First-principles data

With RPBE//r2SCAN+rVV10, we obtain for the reaction O-MoCl4* + Si2H6 → O-MoHCl3* + SiH2(SiH3)Cl (ligand swap with a co-reactant; following O-H* + MoCl5 → O-MoCl4* + HCl; the grafted Mo is bonded to one O of the surface) on α-cristobalite SiO2(101) with 4.9 single silanols per nm² (1.63 nm² cell) (remark: not checked against measurements) an adsorption energy before reaction (negative if bound) of 0.22 eV, a reaction energy (from the separated reactants to the separated products) of -0.03 eV, a reaction energy (from the separated reactants to the adsorbed products, before desorption) of 0.41 eV and a desorption energy of the gaseous product of -0.44 eV. With PBEsol on HSE06 geometries, we obtain for the model's 25 Al atoms bonded to four O in the amorphous Al2O3 in a stack of Al2O3 on Ge(001) (remark: atoms' shifts narrowly missed their lab check; one small model of the interface; the frozen core made Al's shifts 12% off in test molecules) a mean initial-state Al 2p binding-energy shift (relative to the mean line inside the amorphous Al2O3) of -0.08 eV, a lowest initial-state Al 2p binding-energy shift (relative to the mean line inside the amorphous Al2O3) of -0.83 eV and a highest initial-state Al 2p binding-energy shift (relative to the mean line inside the amorphous Al2O3) of 0.79 eV. With harmonic transition-state theory on RPBE//rev-vdW-DF2, we obtain for the reaction Ru(C2H4)F4* → RuF4* + C2H4* on Ru(0001) a log10 of the forward rate constant in s⁻¹ (200 °C) of 3.8, a log10 of the forward rate constant in s⁻¹ (300 °C) of 5.3, a log10 of the forward rate constant in s⁻¹ (400 °C) of 6.4 and a log10 of the backward rate constant in s⁻¹ (300 °C, per site at unit coverages) of 5.7. Calculations on the vacancy-Si pair (Vac_C–Si_C) in 4H-SiC (4H polytype, charge -1, spin 1/2, on the quasi-cubic site of C and the quasi-cubic site of C, about C1 symmetry, nucleus: C with 4 Si at 1.86 to 1.92 Å, 4.77 Å from the atom with the most spin) with HSE06 yield a principal ¹³C hyperfine value (smallest in size) of 8.67 MHz, a principal ¹³C hyperfine value (middle in size) of 9.05 MHz, a principal ¹³C hyperfine value (largest in size) of 17.9 MHz and a core-polarization part of the isotropic ¹³C hyperfine coupling of -3.02 MHz. With ωB97M-V/SMD//B3LYP-D4 with 12 explicit outer waters, we obtain for [Cr(OH)₂(H₂O)₄]⁺(aq) (octahedral structure, 2S + 1 = 4) a mean total intrinsic atomic orbital charge on the outer waters of 0.25 e. Calculations on an adlayer of atomic Ni on Ni/Si-terminated NiSi(111) (1.16 nm² cell) with rev-vdW-DF2 (remark: lies above a mixture of thinner and denser layers in rev-vdW-DF2; may be far too high, as forms that rebuild the surface were set aside) yield a work function (10.4 per nm²) of 4.89 eV and a mean Bader charge per adsorbate (10.4 per nm²) of -0.27 e. Calculations on an O atom (in C4MoO4; bonded to C and Mo) of reacted Mo(CO)6 (split into C4MoO4 (on Rh) and 2 × CO (on Rh)) on bare Rh(111) (coverage 1.01 per nm²) with RPBE ΔSCF on r2SCAN+rVV10 geometries (remark: its lab check passed, but had no case like this; other products may be lower) yield a core-level O 1s binding energy (from the Fermi level, calibrated to one measured line) of 530.85 eV. With PBE0-D3(BJ), we obtain for the gas-phase reaction WCl5(OiPr) → WCl4(OiPr) + Cl a W-Cl distance to the leaving ligand in the reactant of 2.327 Å, a total Wiberg-Mayer bond order to the leaving ligand of 0.82, a relaxed force constant of the bond that breaks of 188 N/m, a Bader charge on the leaving ligand in the reactant of -0.50 e and an electronic dissociation energy to unrelaxed fragments of 324 kJ/mol. Calculations on the reaction Ru(EtCp)2 → C14H17Ru* + H* (by C-H scission, and then H2O leaves to the gas; Ru(EtCp)2 = bis(ethylcyclopentadienyl)ruthenium) at a full inhibitor layer of (dimethylamino)trimethylsilane (bound by SiMe3(NMe2) + H* → SiC3H9* + C2H7N; 2.8 per nm²) on Cu₂O(100) with a bridging OH density of 5.6 nm⁻², as a model of the native oxide on Cu (1.43 nm² supercell, gas pressure 10 Pa) with transition-state theory on rev-vdW-DF2//r2SCAN+rVV10 (remark: not checked against measurements; a higher saddle may lie on the way; a surface atom is drawn up, over an unknown barrier; an unconfirmed saddle; with estimated vibrations) yield a Arrhenius activation energy of the reaction from the adsorbed state (250 °C) of 2.85 eV, a log10 of the rate constant of the reaction from the adsorbed state in s⁻¹ (250 °C) of -13.4, a log10 of the reverse rate constant in s⁻¹ (250 °C) of 8.7 and a log10 of the reaction probability per collision (250 °C) of -30.0. Calculations on Bi at the Zr position in tetragonal ZrO₂ in P4₂/nmc, tetragonal (each chemical potential set to the energy per atom of the pure element) with HSE06 (remark: a hybrid suits this metal reservoir poorly; not checked against measurements) yield a formation energy with Fermi level in mid gap of 8.10 eV, a most stable charge with Fermi level in mid gap of -1 e, a formation energy with Fermi level at valence band top (charge +1) of 6.60 eV and a formation energy with Fermi level at valence band top (charge -1) of 10.97 eV. Calculations on the gas-phase dissociation TiMeF⁺ → TiF⁺ + CH3 with ωB97M-V//ωB97X-D3(BJ) (remark: not checked against measurements) yield a dissociation energy at 0 K of 2.39 eV. With ωB97M-V//PBE0-D3(BJ), we obtain for the gas-phase reaction Cu(iPrCp)2 → Cu(iPrCp) + iPrCp (remark: not checked against measurements; the functionals disagree widely) a bond dissociation enthalpy at 298 K of 193.7 kJ/mol, a Gibbs energy of reaction at 298 K and 1 bar of 132 kJ/mol, a Gibbs energy of reaction at 500 K and 1 bar of 88 kJ/mol and a Gibbs energy of reaction at 700 K and 1 bar of 44 kJ/mol. With optB88-vdW//rev-vdW-DF2, we obtain for the net deposition reaction Ti(CH₃)Cl₃ (g) + 2 SiH₃CH₃ (g) -> TiSi₂ (s) + 3 CH₄ (g) + 3 HCl (g) (remark: this method missed its lab check, putting depositions too far uphill) an electronic reaction energy of 1.00 eV, a reaction free energy with each gas at 1 bar (200 °C) of -0.29 eV, a reaction free energy with each gas at 1 bar (300 °C) of -0.58 eV and a reaction free energy with each gas at 1 bar (400 °C) of -0.87 eV. With ωB97X-D3(BJ), we obtain for gaseous AlH(OH)⁻ (singlet, anion of: hydrido(hydroxo)aluminium) a Hirshfeld charge on the Al atom of -0.31 e, a Hirshfeld charge on the lone H on the central Al of -0.30 e and a Hirshfeld charge on the hydroxo ligand of -0.39 e. With transition-state theory on optB88-vdW//r2SCAN+rVV10, we obtain for MoCl5 adsorbed on a full inhibitor layer of p-toluidine (bound by toluidine → C7H8N* + ½ H2; 2.0 per nm²) on bare Mo(110) (1.54 nm² cell, gas at 10 Pa) (remark: not checked against measurements; the adsorbed precursor is ionized, so this holds only at about one per cell; with estimated vibrations) a log10 of the equilibrium fractional coverage by the intact molecule, ignoring reactions (400 °C) of 0.0. With RPBE on r2SCAN+rVV10 geometries, we obtain for one Li atom on a free-standing h-BN sheet, one layer thick, with a 21.8° grain boundary built from 5-7 dislocation cores with N-N bonds (remark: the same calculation in r2SCAN+rVV10 missed its lab check) a binding energy (at its deepest site, against the free atom, positive if bound) of 0.99 eV, an energy relative to the free atom (at the transition state for passing through) of 1.31 eV, an energy relative to an adatom on the pristine sheet (at its deepest site) of -1.05 eV and an energy relative to an adatom on the pristine sheet (at the transition state for passing through) of 1.25 eV. With LAK ΔSCF on r2SCAN geometries, we obtain for an O atom (neighbours Zn at 1.97 Å (which has 4 O), Zn at 2.00 Å (4 O), Zn at 2.05 Å (4 O), Zn at 2.16 Å (4 O); 1.97 Å from the defect) at an O vacancy (charge +2; the missing O was bonded to 2 In and 2 Zn; nearest metals Zn at 1.8 Å, Zn at 2.4 Å, In at 2.6 Å, Zn at 2.6 Å and In at 2.7 Å) in indium zinc oxide (amorphous, 1 In per 3 Zn) (remark: not checked against measurements; a learned potential made the glass; without the cell's charged background, about 0.2 eV higher per unit of positive charge) a core-level O 1s binding-energy shift (relative to its element's mean in the defect-free film) of 0.63 eV. Calculations on the gas-phase ion-pair formation e⁻ + TaCl4(NMe2) → TaCl3(NMe2)⁺ + Cl⁻ + e⁻ with B2GP-PLYP-D3(BJ)//ωB97X-D3(BJ) (remark: not checked against measurements) yield a thermochemical threshold energy at 0 K of 6.67 eV. With r2SCAN+rVV10, we obtain for adsorbed H₂Se on a fluorinated monoclinic HfO₂ (1̄11) surface carrying 18.3 F atoms per nm² (molecularly adsorbed at 0.76 per nm²) (remark: the surface is metastable, as it has a lower form; a bond of the surface opens) a shortest bond from adsorbate Se to surface Hf of 3.09 Å and a largest change in Se-H bond length on adsorption of 0.005 Å. Calculations on one H2 molecule in InGaZnO₄ (amorphous) (guest in the most stable position of one cell, its centre 2.14 Å from the nearest atom of the empty glass, nearest guest–host pair H–O at 1.84 Å) with rev-vdW-DF2 on r2SCAN+rVV10 geometries (remark: not checked against measurements; a learned potential made the glass; for the intact gas, which may also react with the glass; the energy may include a settling of the glass) yield a solution energy (from the free gas, negative if bound) of 0.36 eV. With r2SCAN, we obtain for a freestanding 3.1 nm (111) film of cubic Au in Fm3̄m, cubic (13 ML thick) (remark: this method missed its lab check on elements' work functions) a work function of 5.18 eV. Calculations on the H-N pair (Hᵢ–N_As) in zinc-blende GaAs (charge +1, C3v symmetry, local vibrational mode: the 2nd highest of 4, a bend or wag of H across its bond to N, 2-fold degenerate) with r2SCAN yield a harmonic wavenumber of 876 cm-1, a harmonic wavenumber (64-site cell, one k-point) of 882 cm-1, a harmonic wavenumber (D in place of the defect's H) of 651 cm-1 and a harmonic wavenumber (¹⁵N in place of ¹⁴N at the defect's N) of 874 cm-1. With r2SCAN+rVV10, we obtain for w-AlN:La with La at 16.7% of cation sites ((0001) film, ε_xx = ε_yy = +1%, single SQS cell (Al₄₀La₈N₄₈), single ferroelectric domain) (remark: not checked against measurements) an elastic constant C11 of 276 GPa, an elastic constant C12 of 122 GPa, an elastic constant C13 of 102 GPa, an elastic constant C33 of 295 GPa and an elastic constant C44 of 83 GPa. Calculations on tetragonal BaPd₂As₂ in I4/mmm, tetragonal (at the r2SCAN equilibrium geometry) with r2SCAN yield a product ρλ of resistivity and mean free path (constant mean free path, along a) of 14.6 ×10⁻¹⁶ Ω m², a product ρλ of resistivity and mean free path (constant mean free path, along c) of 48.2 ×10⁻¹⁶ Ω m² and a product ρλ of resistivity and mean free path (constant mean free path, from the conductivity's mean over directions) of 19.0 ×10⁻¹⁶ Ω m². Calculations on the production of SiH₃⁻ plus SnH₃ by dissociative attachment of a free electron to vapor-phase SnH₃(SiH₃) with B2GP-PLYP-D3(BJ)//ωB97X-D3(BJ) (remark: not checked against measurements) yield a thermochemical threshold energy at 0 K of 1.62 eV. With scalar-relativistic ωB97M-V, we obtain for an isolated pair of neutral As and Hg atoms (lowest electronic state found, relative to the separate atoms) (remark: not checked against measurements) an interaction energy (0.8 Å apart) of 572.5 eV, an interaction energy (0.9 Å apart) of 354.4 eV, an interaction energy (1 Å apart) of 221.6 eV, an interaction energy (1.1 Å apart) of 138.9 eV, an interaction energy (1.2 Å apart) of 87.95 eV and an interaction energy (1.3 Å apart) of 56.28 eV. Calculations on H interstitial in 5:1:6 (In:Ga:Zn) amorphous In-Ga-Zn oxide (sample #5, 162 atoms) with r2SCAN + transition-state theory (remark: a learned potential made the glass; the activation energy is too high, to judge by measurements) yield an activation energy of the defect's diffusivity (charge +1, 100 to 400 °C) of 1.07 eV and a log10 of the diffusivity's Arrhenius prefactor in cm²/s (charge +1, 100 to 400 °C) of -1.5. Calculations on the gas-phase dissociative ionization e⁻ + NiCl2(NCMe) → NiCl(NCMe) + Cl⁺ + 2 e⁻ (NCMe: acetonitrile) with ωB97M-V//ωB97X-D3(BJ) (remark: not checked against measurements; the double hybrid and the other functionals disagree) yield a thermochemical threshold energy at 0 K of 15.94 eV. Calculations on the reaction O-H* + Ru(EtCp)2 → O-Ru(EtCp)* + EtCpH (Ru(EtCp)2 = bis(ethylcyclopentadienyl)ruthenium) at a full inhibitor layer of trimethoxy(propyl)silane (bound by Si(nPr)(OMe)3 + H* → SiC5H13O2* + CH4O; 2.0 per nm²), less one molecule per cell, on amorphous TiO2 with 4.1 OH per nm² (1.46 nm² cell, gas at 10 Pa) with transition-state theory on r2SCAN+rVV10 (remark: not checked against measurements; one patch of a glass that a learned potential made; with estimated vibrations) yield a Arrhenius activation energy of the reaction from the adsorbed state (250 °C) of 1.74 eV, a log10 of the prefactor of the reaction from the adsorbed state in s⁻¹ (250 °C) of 13.0, a log10 of the rate constant of the reaction from the adsorbed state in s⁻¹ (250 °C) of -3.7, a log10 of the reverse rate constant in s⁻¹ (250 °C) of 5.2, a Arrhenius activation energy of desorption of the gaseous product (250 °C) of 1.64 eV and a log10 of the prefactor of desorption of the gaseous product in s⁻¹ (250 °C) of 18.3. With optB88-vdW//r2SCAN+rVV10, we obtain for the reaction Mo(cht)(CO)3 → C10H7MoO3* + H* (by C-H scission, on the surface's metal atoms; Mo(cht)(CO)3 = tricarbonyl(cycloheptatriene)molybdenum) at a full inhibitor layer of butylphosphonic acid (bound by BuPO3H2 → PC4H10O3* + ½ H2; 5.6 per nm²) on clean TiN (100) facet (1.78 nm² periodic slab model) (remark: not checked against measurements; a surface atom is drawn up, over an unknown barrier; from a constrained structure, not a true saddle; its electronic state is in doubt) a transition-state energy (relative to the separated reactants) of 9.32 eV, an activation barrier (from the adsorbed state) of 9.89 eV and a shift of the transition-state energy by the inhibitor (inhibited less uninhibited surface, each at its best site) of 9.77 eV. With LAK on r2SCAN geometries, we obtain for an O atom (bonded to 2 In and 2 Zn; 3.43 Å from the defect) at an O vacancy (charge +2; the missing O was bonded to 2 In and 1 Zn; nearest metals Zn at 2.2 Å, In at 2.3 Å, In at 2.7 Å, Zn at 3.2 Å and In at 3.3 Å) in amorphous phase of In-Ga-Zn-O with 5:1:3 cation stoichiometry (remark: such values missed their lab check; a learned potential made the glass; the sign means little, as η is near 1) a quadrupole coupling C_Q of ¹⁷O of -1.87 MHz. With PBE0-D3(BJ)//ωB97X-D3(BJ), we obtain for the polar dissociation of an isolated H₃PO₄ molecule to HOPO₂OH⁻ and H⁺ by electron impact (parent molecule: phosphoric acid) (remark: not checked against measurements) a thermochemical threshold energy at 0 K of 14.27 eV.